Simulation summary

zirconium trialuminide (Al₃Zr) (I4/mmm), V_{Al}–Nᵢ pair, vacancy on the 4d Al site, in a hole beside the vacant site, D023 structure; RPBE (remark: not checked against measurements); relative formation energy of N (most stable site = 0) under extreme Al-rich conditions, at which a native defect forms at no energy cost 1.96 eV; relative formation energy of N (most stable site = 0) under extreme Zr-rich conditions, at which a native defect forms at no energy cost 0.42 eV; E_f − E_f,min for N sites at mid-range chemical potentials 0.83 eV
aluminum nitride (AlN), Si_{Al}–Sc_{Al} pair, charge 0, spin 1/2, about C1 symmetry, nucleus: Al with 4 N at 1.87 to 1.90 Å, 5.32 Å from the atom with the most spin; DD-PBE0 on HSE06 geometries (remark: the sign means little, as η is near 1); ²⁷Al C_Q 2.08 MHz
m-hafnium oxide, Si_{Hf}–In_{Hf} pair, defect charge 0, electron spin 1/2, point symmetry ~C1; r²SCAN on HSE06 geometries (remark: a lower, rearranged state exists); total net spin on hafnium atoms -0.02 electrons; total net spin on indium atoms 0.00 electrons; total net spin on oxygen atoms 1.02 electrons; total net spin on silicon atoms 0.00 electrons
β-Si₃N₄(0001) with NH₂ and NH coverages of 6.0 and 6.0 nm⁻², band of the antisymmetric N-H stretch of weakly hydrogen-bonded NH2 bonded to Si (3 modes per cell) at the reacting site before the step N-H* + RuCp2 → N-Ru(C5H5)* + CpH, 1.5 nm² surface cell; PBEsol; mean bond distance of the stretching bonds 1.023 Å
niobium (Nb) (Im3̄m), under (112)[111̄] shear, all other stress components relaxed; r2SCAN (remark: the structure may change to another form before the highest stress); volume strain ε_V under 8.8% applied shear strain 0.1 %; volume strain ε_V under 10.5% applied shear strain 0.2 %; volume strain ε_V under 14% applied shear strain 0.4 %; volume strain ε_V under 17.5% applied shear strain 0.7 %; volume strain ε_V under 21% applied shear strain 1.1 %; volume strain ε_V under 24.5% applied shear strain 1.5 %
silicon (Si), Se_{Si}–N_{Si} pair, N↑ − N↓ equivalent to 0 μB at q = +1 and 1 μB at q = 0; HSE06 (remark: depends on the cell's size); offset ΔQ of the potential energy curve minima for charge states +1 and 0 0.50 amu^½ Å; peak atomic displacement for the +1/0 charge-state pair 0.03 Å
reaction Al(EtCp)(CH3)2* → Al(EtCp)(CH3)* + CH3* on Al-terminated Ni2Al3(10-11); RPBE//rev-vdW-DF2 (remark: this method puts whole depositions too far uphill; an adsorbate's ring lies on the surface, and has nearly left its metal); ΔE_rxn (species adsorbed separately) -0.22 eV
α-cristobalite SiO₂(101) with 4.9 Q³ silanols/nm², Ru atom (in HORu; bonded to O, and to O of the surface) of the adsorbed product of the step O-Ru(C5H5)* + H2O + H2O → O-Ru(OH)* + CpH + H2O (earlier: RuCp2 binds at O-H and loses Cp as CpH), at a coverage of 0.61/nm²; r²SCAN+rVV10 (remark: the product may have lower forms); bond distance R(Ru–O) 1.95 Å; adsorbate–surface Ru–O bond length 1.94 Å; perpendicular height above the outermost heavy atom of the adsorbate-free substrate 0.6 Å
Ir(111) surface with a 1/4 ML (2×2) oxygen overlayer in fcc hollow sites, N atom (bonded to H and 2 C, and to Ir of the surface) of intact adsorbed HNEtMe, at a coverage of 0.98/nm²; r²SCAN on r²SCAN+rVV10 geometries; ground-state partial charge on N from Bader analysis -1.07 e; QTAIM charge of N in the presence of the core hole, including the hole's charge -1.16 e; gain in QTAIM electron population of the adsorbate due to the core hole (exaggerates the charge transfer) 0.43
elementary step Rh(CH₂CHCH₂)₃* + O* → Rh(CH₂CHCH₂)₂(CH₂CHCH)* + OH* on Rh(100); RPBE//rev-vdW-DF2 (remark: a bond is so stretched that an adsorbate may be little more than its pieces; the barrier may be far too high, as the path may not begin at the reactant's lowest pose); activation energy relative to the separately adsorbed reactants 0.80 eV
Ge-F cleavage by HF(aq) in Ge(OH)₃-F, with 3 extra explicit water molecules and 1 M etchant, via an associative route; ωB97M-V/SMD//B3LYP-D4 (remark: this method missed its lab check); Gibbs free energy barrier at 25 °C (largest rise from the reactants or any preceding minimum) 25.7 kJ mol⁻¹; base-10 logarithm of the per-bond Eyring rate in s⁻¹ at 25 °C and an etchant concentration of 1 mol L⁻¹ 8.3; Eyring log(k_2/M⁻¹ s⁻¹) per bond at 25 °C and infinite dilution 8.3
reaction in which HF₂⁻, accompanied by NH₄⁺, splits the Si–N bond of the silicon nitride model fragment Si(OH)₃-NHSi(OH)₃ in an aqueous medium, 1 M pre-complexed etchant, +3 explicit H2O, associative route, alternative to the lowest route found; LC-ωPBE-D3(BJ)/SMD//B3LYP-D4 (remark: this method missed its lab check; ωB97M-V's Si-N barriers are far below those from measured etch rates); Gibbs free energy barrier at 25 °C (largest rise from the reactants or any preceding minimum) 51.0 kJ mol⁻¹